- tetragonal AlPS₄ in I4̄, no. 82: PET-OMAD-S (machine-learned potential) formation energy from the elements -0.58 eV atom⁻¹
- monoclinic ordered PtSi₀.₂₅Ge₀.₇₅ in Pm, no. 6: PBE formation energy from the elements -0.32 eV atom⁻¹
- ZrTa3Si4 in Pmmm: PBEsol formation energy from the elements -0.37 eV atom⁻¹
- hexagonal NbMo₃S₈ in P6̄m2, no. 187: rev-vdW-DF2 formation energy from the elements -1.07 eV atom⁻¹
- orthorhombic PbZn₂SeTe₂ in Imm2, no. 44: MACE-MPA-0 (machine-learned potential) formation energy from the elements -0.42 eV atom⁻¹
- LiLa4CuO8 in Cmmm: vdW-DF-cx formation energy from the elements -3.03 eV atom⁻¹
- PbSc2Te4 in R-3m: r2SCAN+rVV10 formation energy from the elements -1.11 eV atom⁻¹
- rhombohedral Li₂TaNbO₆ in R3, no. 146: r2SCAN (remark: doubtful: it includes the strain energy of another functional's geometry) formation energy from the elements -2.87 eV atom⁻¹
- cubic BaCaHf₂O₆ in Fm3̄m, no. 225: PBEsol formation energy from the elements -3.43 eV atom⁻¹
- calcite-type GaBO₃: PBEsol (remark: doubtful: it includes the strain energy of another functional's geometry) formation energy from the elements -2.22 eV atom⁻¹
- orthorhombic SiO₂ in C222₁, no. 20: LDA formation energy from the elements -3.14 eV atom⁻¹ [expt.: SiO2 (α): formation enthalpy = -910.7 kJ/mol (single crystal, 298.15 K, calorimetry)]
- tetragonal ZrAuSiAs in P4/nmm, no. 129: LDA (remark: doubtful: it includes the strain energy of another functional's geometry) formation energy from the elements -0.56 eV atom⁻¹
- monoclinic PbSi₃O₈ in C2, no. 5: PBEsol formation energy from the elements -2.29 eV atom⁻¹
- tetragonal K₂ZrMoO₆ in P4/mmm, no. 123: PBEsol (remark: doubtful: it includes the strain energy of another functional's geometry) formation energy from the elements -2.41 eV atom⁻¹
- orthorhombic Sr₂ZrPbO₆ in Amm2, no. 38: PBEsol formation energy from the elements -2.49 eV atom⁻¹
- orthorhombic MoPC in Pmm2, no. 25: revTPSS (remark: doubtful: it includes the strain energy of another functional's geometry) formation energy from the elements 0.62 eV atom⁻¹